formula & space group & theory & volume [A^3/atom] \\
\hline
Lu2In2AlGaN6 & Pm & PBE & 11.9 \\